Formula; Space group; Functional; Result
PbYbCuSe3; Pnma, #62; r2SCAN; size of the spin moment per ytterbium atom with spin-orbit interaction included 0.45 μB
SrGe3; I4/mmm; r2SCAN; "reflectance (λ = 450 nm) 54 %; reflectance (λ = 550 nm) 62 %; reflectance (λ = 633 nm) 66 %; reflectance (λ = 650 nm) 66 %"
Ag2SnBi; Pbcm, #57; r2SCAN+rVV10; electronic density of states at the Fermi level N(E_F) 0.35 per eV per atom
Ba2Pd2Ge; Fdd2; r2SCAN; "real dielectric function ε_1(633 nm) -5.0; ε_2 at 633 nm 18"
Cu7Ga; Fm-3m, #225; r2SCAN; "ε_2 at 0.5 eV excluding the intraband (Drude) term 72; ε_2 at 0.75 eV excluding the intraband (Drude) term 55; ε_2 at 1 eV excluding the intraband (Drude) term 17; ε_2 at 1.25 eV excluding the intraband (Drude) term 9.2; ε_2 at 1.5 eV excluding the intraband (Drude) term 6.5; ε_2 at 2 eV excluding the intraband (Drude) term 6.7"
LaMg2Al10; Fmmm, #69; r2SCAN; "colour parameter L* 92; CIE a* 0.00; CIELAB b* (+ yellow, − blue) 1; C* (CIELAB color) 1"
Ca4ZnTa3N8; R-3m, #166; r2SCAN; "average partial charge on calcium by Bader partitioning 1.40 e; average partial charge on zinc by Bader partitioning 1.16 e; average partial charge on tantalum by Bader partitioning 2.50 e; average partial charge on nitrogen by Bader partitioning -1.78 e"
La2Pt3Al5; Ibam, #72; r2SCAN; "ε_2 at 0.5 eV excluding the intraband (Drude) term 72; ε_2 at 0.75 eV excluding the intraband (Drude) term 56; ε_2 at 1 eV excluding the intraband (Drude) term 35; ε_2 at 1.25 eV excluding the intraband (Drude) term 28; ε_2 at 1.5 eV excluding the intraband (Drude) term 21; ε_2 at 2 eV excluding the intraband (Drude) term 14"